Computed values

When a Ga atom (neighbours O at 1.81, 1.85, 1.85 and 1.93 Å; nearest metal Zn at 2.88 Å; 6.28 Å from the defect) at an O vacancy holding one H (charge 0; as H on metal; the missing O was bonded to 1 In, 1 Ga and 1 Zn; nearest metals Zn at 1.8 Å, In at 2.4 Å, Ga at 2.8 Å, In at 3.2 Å and Zn at 3.4 Å) in amorphous InGaZnO4 of low density (5.53 g/cm³) is calculated with LAK on r²SCAN geometries (remark: a learned potential made the glass; it may ionize in a larger cell; this form is never the stable one in HSE06), the spin-up minus spin-down s-electron count in the atomic PAW sphere is 0.003 electrons, the spin-up minus spin-down p occupancy of the atom's PAW sphere is 0.001 electrons and the d-projected spin population within the atomic PAW sphere is 0.001 electrons.
When an O atom (neighbours Ga at 1.84 Å (which has 4 O), Ga at 1.88 Å (3 O), Zn at 2.00 Å (4 O); 2.92 Å from the defect) at an O vacancy (charge +1; the missing O was bonded to 2 Ga and 2 Zn; nearest metals Zn at 1.6 Å, Ga at 1.8 Å, Ga at 2.3 Å, Zn at 2.4 Å and Ga at 3.4 Å) in a-InGaZnO (In:Ga:Zn = 1:3:2) is calculated with HSE06 on r²SCAN geometries (remark: a learned potential made the glass; this form is never the stable one in HSE06), the spin-up minus spin-down s-electron count in the atomic PAW sphere is 0.007 electrons and the spin-up minus spin-down p occupancy of the atom's PAW sphere is 0.051 electrons.
We ran DFT-r2SCAN on a Zn atom (neighbours O at 1.98, 1.99, 2.12, 2.12 and 2.27 Å; nearest metal Zn at 2.85 Å; 2.8 Å from the defect) at interstitial H (charge 0; as H on metal; nearest metals Zn at 1.7 Å, Ga at 1.9 Å, Ga at 2.6 Å, Zn at 2.8 Å and Ga at 3.4 Å) in a-GaZnO (Ga:Zn = 2:1) (remark: a learned potential made the glass; the structure isn't a minimum in HSE06; this form is never the stable one in HSE06) and found that its spin-up minus spin-down s-electron count in the atomic PAW sphere is -0.001 electrons, its spin-up minus spin-down p occupancy of the atom's PAW sphere is -0.001 electrons and its d-projected spin population within the atomic PAW sphere is 0.000 electrons.
We ran LAK on r²SCAN geometries on a Ga atom (neighbours O at 1.82, 1.84 and 1.84 Å; nearest metal Ga at 3.16 Å; 1.8 Å from the defect) with the most spin in its sphere at an O vacancy (charge +1; the missing O was bonded to 1 In and 2 Ga; nearest metals Ga at 1.8 Å, In at 2.1 Å, Ga at 2.6 Å, Ga at 3.4 Å and Ga at 3.7 Å) in a-InGaZnO (In:Ga:Zn = 2:3:1) (remark: a learned potential made the glass; this form is never the stable one in HSE06) and found that its spin-up minus spin-down s-electron count in the atomic PAW sphere is 0.049 electrons, its spin-up minus spin-down p occupancy of the atom's PAW sphere is 0.063 electrons and its d-projected spin population within the atomic PAW sphere is 0.010 electrons.
When a Zn atom (neighbours O at 1.94, 1.95 and 1.96 Å; nearest metal Ga at 2.71 Å; 2.39 Å from the defect) at an O vacancy holding two H (charge +1; as H2; the missing O was bonded to 2 Ga and 2 Zn; nearest metals Ga at 1.9 Å, Zn at 2.4 Å, Zn at 3.0 Å, Zn at 3.0 Å and Ga at 3.1 Å) in amorphous Ga-Zn oxide (Ga:Zn = 1:1) is calculated with DFT-r2SCAN (remark: a learned potential made the glass; this form is never the stable one in HSE06), the spin-up minus spin-down s-electron count in the atomic PAW sphere is 0.027 electrons, the spin-up minus spin-down p occupancy of the atom's PAW sphere is 0.024 electrons and the d-projected spin population within the atomic PAW sphere is 0.014 electrons.
We ran LAK on r²SCAN geometries on an In atom (neighbours O at 2.07, 2.11, 2.11, 2.18, 2.40 and 2.44 Å; nearest metal In at 3.12 Å; 4.98 Å from the defect) at an O vacancy holding one H (charge 0; as H on metal; the missing O was bonded to 3 In and 1 Zn; nearest metals Zn at 2.1 Å, In at 2.1 Å, In at 2.2 Å, In at 2.4 Å and In at 3.4 Å) in a-InZnO (In:Zn = 5:1) (remark: a learned potential made the glass; it may ionize in a larger cell; this form is never the stable one in HSE06) and found that its spin-up minus spin-down s-electron count in the atomic PAW sphere is 0.002 electrons, its spin-up minus spin-down p occupancy of the atom's PAW sphere is 0.001 electrons and its d-projected spin population within the atomic PAW sphere is 0.000 electrons.
We ran DFT-r2SCAN on an In atom (neighbours O at 2.10, 2.13, 2.16, 2.20, 2.21 and 2.30 Å; nearest metal Zn at 2.94 Å; 3.99 Å from the defect) at interstitial H (charge 0; as H on metal; nearest metals Zn at 1.6 Å, Zn at 1.7 Å, Zn at 2.8 Å, In at 2.9 Å and Zn at 3.4 Å) in a-InZnO (In:Zn = 1:3) (remark: a learned potential made the glass; the structure isn't a minimum in HSE06; this form is never the stable one in HSE06) and found that its spin-up minus spin-down s-electron count in the atomic PAW sphere is -0.002 electrons, its spin-up minus spin-down p occupancy of the atom's PAW sphere is -0.002 electrons and its d-projected spin population within the atomic PAW sphere is 0.000 electrons.
We ran DFT-r2SCAN on an O atom (neighbours Ga at 1.80 Å (which has 4 O), Ga at 1.83 Å (4 O), In at 2.32 Å (4 O); 2.3 Å from the defect) at an O vacancy (charge +1; the missing O was bonded to 1 In and 2 Ga; nearest metals In at 1.2 Å, Ga at 2.6 Å, Ga at 3.1 Å, Ga at 3.3 Å and Zn at 3.4 Å) in a-InGaZnO (In:Ga:Zn = 1:4:1) (remark: a learned potential made the glass; this form is never the stable one in HSE06) and found that its spin-up minus spin-down s-electron count in the atomic PAW sphere is 0.008 electrons and its spin-up minus spin-down p occupancy of the atom's PAW sphere is 0.050 electrons.
We ran LAK on r²SCAN geometries on a Zn atom (neighbours O at 1.96, 1.98, 2.01 and 2.07 Å; nearest metal In at 2.89 Å; 4.21 Å from the defect) at an O vacancy (charge +1; the missing O was bonded to 3 Ga; nearest metals Ga at 1.8 Å, Ga at 1.9 Å, Ga at 2.1 Å, Zn at 2.7 Å and Ga at 3.6 Å) in a-InGaZnO (In:Ga:Zn = 1:2:1) (remark: a learned potential made the glass; this form is never the stable one in HSE06) and found that its spin-up minus spin-down s-electron count in the atomic PAW sphere is 0.003 electrons, its spin-up minus spin-down p occupancy of the atom's PAW sphere is 0.003 electrons and its d-projected spin population within the atomic PAW sphere is 0.002 electrons.
When an O atom (neighbours Zn at 1.93 Å (which has 3 O), Zn at 1.95 Å (4 O), Zn at 2.00 Å (4 O), Zn at 2.00 Å (5 O); 2.51 Å from the defect) at interstitial H (charge 0; as H on metal; nearest metals Zn at 1.7 Å, Zn at 1.7 Å, Ga at 2.8 Å, Zn at 2.8 Å and Zn at 3.1 Å) in amorphous In-Ga-Zn oxide (In:Ga:Zn = 1:3:6) is calculated with DFT-r2SCAN (remark: a learned potential made the glass; the structure isn't a minimum in HSE06; this form is never the stable one in HSE06), the spin-up minus spin-down s-electron count in the atomic PAW sphere is 0.003 electrons and the spin-up minus spin-down p occupancy of the atom's PAW sphere is 0.091 electrons.
When an In atom (neighbours O at 2.14, 2.17, 2.25, 2.27 and 2.64 Å; nearest metal Zn at 2.84 Å; 1.81 Å from the defect) with the most spin in its sphere at an O vacancy (charge +1; the missing O was bonded to 2 In and 1 Zn; nearest metals Zn at 1.7 Å, In at 1.8 Å, In at 2.3 Å, In at 3.3 Å and Zn at 3.6 Å) in amorphous In-Zn oxide (In:Zn = 1:2) is calculated with HSE06 on r²SCAN geometries (remark: a learned potential made the glass; this form is never the stable one in HSE06), the spin-up minus spin-down s-electron count in the atomic PAW sphere is 0.088 electrons, the spin-up minus spin-down p occupancy of the atom's PAW sphere is 0.067 electrons and the d-projected spin population within the atomic PAW sphere is 0.010 electrons.
When an In atom (neighbours O at 2.10, 2.11, 2.12 and 2.19 Å; nearest metal In at 2.94 Å; 2.21 Å from the defect) at an O vacancy holding one H (charge 0; as H on metal; the missing O was bonded to 3 In and 1 Ga; nearest metals In at 2.0 Å, Ga at 2.1 Å, In at 2.2 Å, In at 2.3 Å and Zn at 3.2 Å) in a-InGaZnO (In:Ga:Zn = 3:1:2) is calculated with HSE06 on r²SCAN geometries (remark: a learned potential made the glass; it may ionize in a larger cell; this form is never the stable one in HSE06), the spin-up minus spin-down s-electron count in the atomic PAW sphere is 0.073 electrons, the spin-up minus spin-down p occupancy of the atom's PAW sphere is 0.055 electrons and the d-projected spin population within the atomic PAW sphere is 0.014 electrons.
When a Zn atom (neighbours O at 1.93, 1.95, 1.98 and 2.36 Å; H at 1.78 Å; nearest metal Zn at 2.69 Å; 1.78 Å from the defect) at interstitial H (charge 0; as H on metal; nearest metals Zn at 1.7 Å, Zn at 1.8 Å, Zn at 2.1 Å, Zn at 3.5 Å and Ga at 3.5 Å) in amorphous In-Ga-Zn oxide (In:Ga:Zn = 2:1:3) is calculated with LAK on r²SCAN geometries (remark: a learned potential made the glass; the structure isn't a minimum in HSE06; this form is never the stable one in HSE06), the spin-up minus spin-down s-electron count in the atomic PAW sphere is -0.008 electrons, the spin-up minus spin-down p occupancy of the atom's PAW sphere is -0.006 electrons and the d-projected spin population within the atomic PAW sphere is 0.051 electrons.
When an In atom (neighbours O at 2.09, 2.11, 2.12, 2.13 and 2.21 Å; nearest metal Zn at 2.98 Å; 3.13 Å from the defect) at interstitial H (charge 0; as H on metal; nearest metals Zn at 1.8 Å, Zn at 1.8 Å, Ga at 3.1 Å, In at 3.1 Å and Zn at 3.2 Å) in a-InGaZnO (In:Ga:Zn = 1:1:4) is calculated with LAK on r²SCAN geometries (remark: a learned potential made the glass; the structure isn't a minimum in HSE06; this form is never the stable one in HSE06), the spin-up minus spin-down s-electron count in the atomic PAW sphere is -0.002 electrons, the spin-up minus spin-down p occupancy of the atom's PAW sphere is -0.002 electrons and the d-projected spin population within the atomic PAW sphere is 0.000 electrons.
When an In atom (neighbours O at 2.01, 2.13, 2.19 and 2.22 Å; nearest metal Ga at 2.86 Å; 1.91 Å from the defect) with the most spin in its sphere at an O vacancy (charge +1; the missing O was bonded to 3 In and 1 Ga; nearest metals In at 1.9 Å, In at 2.3 Å, In at 2.5 Å, Ga at 2.8 Å and In at 3.8 Å) in a-InGaZnO (In:Ga:Zn = 3:2:1) is calculated with HSE06 on r²SCAN geometries (remark: a learned potential made the glass; it may ionize in a larger cell; this form is never the stable one in HSE06), the spin-up minus spin-down s-electron count in the atomic PAW sphere is 0.087 electrons, the spin-up minus spin-down p occupancy of the atom's PAW sphere is 0.054 electrons and the d-projected spin population within the atomic PAW sphere is 0.010 electrons.
We ran DFT-r2SCAN on an O atom (neighbours Ga at 1.82 Å (which has 3 O), Zn at 1.98 Å (4 O), In at 2.11 Å (5 O); 3.37 Å from the defect) at an O vacancy (charge +1; the missing O was bonded to 1 In, 1 Ga and 1 Zn; nearest metals Ga at 1.9 Å, Zn at 2.3 Å, In at 2.6 Å, Zn at 3.0 Å and In at 3.5 Å) in a-InGaZnO (In:Ga:Zn = 4:2:3) (remark: a learned potential made the glass; it may ionize in a larger cell; this form is never the stable one in HSE06) and found that its spin-up minus spin-down s-electron count in the atomic PAW sphere is 0.005 electrons and its spin-up minus spin-down p occupancy of the atom's PAW sphere is 0.055 electrons.
When an O atom (neighbours Ga at 1.85 Å (which has 5 O), Ga at 1.86 Å (5 O), Zn at 1.99 Å (4 O); 2.82 Å from the defect) at an O vacancy (charge +1; the missing O was bonded to 2 Ga and 2 Zn; nearest metals Ga at 1.8 Å, Zn at 2.0 Å, Zn at 2.2 Å, Ga at 2.3 Å and Ga at 3.2 Å) in a-GaZnO (Ga:Zn = 5:1) is calculated with HSE06 on r²SCAN geometries (remark: a learned potential made the glass; this form is never the stable one in HSE06), the spin-up minus spin-down s-electron count in the atomic PAW sphere is 0.011 electrons and the spin-up minus spin-down p occupancy of the atom's PAW sphere is 0.068 electrons.
When an In atom (neighbours O at 2.06, 2.09 and 2.09 Å; nearest metal Zn at 3.05 Å; 1.82 Å from the defect) with the most spin in its sphere at an O vacancy (charge +1; the missing O was bonded to 1 In, 1 Ga and 2 Zn; nearest metals In at 1.8 Å, Zn at 2.4 Å, Zn at 2.4 Å, Ga at 2.7 Å and Zn at 3.4 Å) in amorphous In-Ga-Zn oxide (In:Ga:Zn = 1:1:2) is calculated with LAK on r²SCAN geometries (remark: a learned potential made the glass; this form is never the stable one in HSE06), the spin-up minus spin-down s-electron count in the atomic PAW sphere is 0.154 electrons, the spin-up minus spin-down p occupancy of the atom's PAW sphere is 0.113 electrons and the d-projected spin population within the atomic PAW sphere is -0.007 electrons.
We ran DFT-r2SCAN on an H atom (neighbours Zn at 1.66 Å (which has 4 O), Ga at 1.92 Å (4 O); nearest O at 2.10 and 2.51 Å) with the most spin in its sphere at interstitial H (charge 0; as H on metal; nearest metals Zn at 1.7 Å, Ga at 1.9 Å, In at 2.9 Å, Ga at 3.1 Å and In at 3.1 Å) in a-InGaZnO (In:Ga:Zn = 2:2:1) (remark: a learned potential made the glass; the structure isn't a minimum in HSE06; this form is never the stable one in HSE06) and found that its spin-up minus spin-down s-electron count in the atomic PAW sphere is 0.164 electrons.
We ran HSE06 on r²SCAN geometries on an O atom (neighbours Zn at 1.99 Å (which has 4 O), In at 2.10 Å (5 O), In at 2.17 Å (6 O), In at 2.18 Å (5 O); 2.84 Å from the defect) at an O vacancy (charge +1; the missing O was bonded to 2 In and 1 Zn; nearest metals In at 2.0 Å, In at 2.1 Å, Zn at 2.3 Å, Zn at 2.9 Å and Ga at 3.6 Å) in a-InGaZnO (In:Ga:Zn = 2:1:2) (remark: a learned potential made the glass; it may ionize in a larger cell; this form is never the stable one in HSE06) and found that its spin-up minus spin-down s-electron count in the atomic PAW sphere is 0.008 electrons and its spin-up minus spin-down p occupancy of the atom's PAW sphere is 0.035 electrons.
We ran DFT-r2SCAN on a Ga atom (neighbours O at 1.87, 1.88, 1.95 and 1.97 Å; nearest metal Ga at 2.87 Å; 1.78 Å from the defect) at an O vacancy (charge +1; the missing O was bonded to 3 Ga; nearest metals Ga at 1.8 Å, Ga at 1.8 Å, Ga at 2.0 Å, Ga at 3.3 Å and Ga at 3.5 Å) in a-InGaO (In:Ga = 1:5) (remark: a learned potential made the glass; this form is never the stable one in HSE06) and found that its spin-up minus spin-down s-electron count in the atomic PAW sphere is 0.009 electrons, its spin-up minus spin-down p occupancy of the atom's PAW sphere is 0.015 electrons and its d-projected spin population within the atomic PAW sphere is 0.007 electrons.
We ran HSE06 on r²SCAN geometries on an In atom (neighbours O at 2.08, 2.10, 2.11, 2.14 and 2.25 Å; nearest metal Ga at 2.98 Å; 4.78 Å from the defect) at an O vacancy holding two H (charge +1; as H2; the missing O was bonded to 4 Ga; nearest metals Ga at 1.9 Å, Ga at 2.2 Å, Ga at 2.3 Å, Ga at 2.3 Å and Ga at 3.3 Å) in a-InGaO (In:Ga = 1:2) (remark: a learned potential made the glass; this form is never the stable one in HSE06) and found that its spin-up minus spin-down s-electron count in the atomic PAW sphere is 0.003 electrons, its spin-up minus spin-down p occupancy of the atom's PAW sphere is 0.002 electrons and its d-projected spin population within the atomic PAW sphere is 0.001 electrons.
When an In atom (neighbours O at 2.05, 2.12, 2.19 and 2.24 Å; H at 1.89 and 1.94 Å; nearest metal Zn at 2.96 Å; 1.83 Å from the defect) at an O vacancy holding two H (charge +1; as two H on metals; the missing O was bonded to 1 In, 1 Ga and 2 Zn; nearest metals In at 1.8 Å, Zn at 2.2 Å, Zn at 2.2 Å, Ga at 2.3 Å and Zn at 3.5 Å) in a-InGaZnO (In:Ga:Zn = 2:1:1) is calculated with DFT-r2SCAN (remark: a learned potential made the glass; the structure isn't a minimum in HSE06; this form is never the stable one in HSE06), the spin-up minus spin-down s-electron count in the atomic PAW sphere is -0.013 electrons, the spin-up minus spin-down p occupancy of the atom's PAW sphere is -0.007 electrons and the d-projected spin population within the atomic PAW sphere is 0.023 electrons.
We ran DFT-r2SCAN on a Zn atom (neighbours O at 1.93, 1.94 and 2.04 Å; nearest metal Zn at 2.71 Å; 1.97 Å from the defect) at an O vacancy (charge +1; the missing O was bonded to 4 Zn; nearest metals Zn at 1.8 Å, Zn at 2.0 Å, Zn at 2.2 Å, Zn at 2.7 Å and Zn at 3.6 Å) in a-GaZnO (Ga:Zn = 1:5) (remark: a learned potential made the glass; this form is never the stable one in HSE06) and found that its spin-up minus spin-down s-electron count in the atomic PAW sphere is 0.040 electrons, its spin-up minus spin-down p occupancy of the atom's PAW sphere is 0.049 electrons and its d-projected spin population within the atomic PAW sphere is 0.009 electrons.
We ran LAK on r²SCAN geometries on an O atom (neighbours Ga at 1.79 Å (which has 3 O), Zn at 2.01 Å (4 O), In at 2.16 Å (6 O); 3.21 Å from the defect) at an O vacancy (charge +1; the missing O was bonded to 2 In, 1 Ga and 1 Zn; nearest metals Ga at 2.1 Å, In at 2.2 Å, In at 2.5 Å, Zn at 2.5 Å and In at 3.5 Å) in amorphous In-Ga-Zn oxide (In:Ga:Zn = 5:1:3) (remark: a learned potential made the glass; the structure isn't a minimum in HSE06; it may ionize in a larger cell; this form is never the stable one in HSE06) and found that its spin-up minus spin-down s-electron count in the atomic PAW sphere is 0.003 electrons and its spin-up minus spin-down p occupancy of the atom's PAW sphere is 0.040 electrons.